Simulation summary

BaMgMoO6Sr in F-43m by r2SCANh -> calculated minimum direct energy gap 3.335 eV
As2Cd2CuO8 in P-1 by TPSSh -> calculated band gap Eg 2.6 eV
In2Al3AsSb4 in R3m by r2SCAN meta-GGA -> volume 30 Å³ per atom
HfN4NbTi2 in Cmmm by DFT (PBEsol) (remark: without LO-TO splitting) -> highest optical phonon frequency at Γ 634 cm^-1
B2Al2N3As in Cmm2 by HISS (remark: doubtful) -> calculated band gap Eg 0.4 eV
Ga2NSc6 in Fm-3m, (001) plane strained biaxially by +0.5% by PET-OMat-S (machine-learned potential) -> ΔE vs. the undeformed cell 0.490 meV atom⁻¹, average in-plane stress (tensile positive) 0.808 GPa
Cs2Mg2CuAgSe4 in C2/m by HLE16 -> electron effective mass m* 0.43 m_e
PdSi in P4/nmm by DFT (PBEsol) -> electrical resistivity at 300 K 12 μΩ cm [experimental value: PdSi (Pnma): resistivity 20 μΩ cm]
HfPt3S8 in P-3m1, (0001) plane strained biaxially by -1.5% by r2SCAN+D3(BJ) -> volume 19 Å³ per atom
C3Si2Ti in P3m1 by PET-OMat-S (machine-learned potential) -> elastic tensor component C44 39.75 GPa, isotropic Poisson ratio (VRH) 0.300
BaBrHO in P63mc by r2SCAN meta-GGA -> lowest optical phonon frequency at Γ (imaginary shown as negative) 23.81 cm^-1, direction-averaged optical dielectric constant 2.843, n_avg (long-wavelength limit, mean over directions) 1.686, birefringence Δn (ne − no) 0.002
AlNSc2V in P4/mmm by MS2 -> magnetic moment per atom 0.3 μB per atom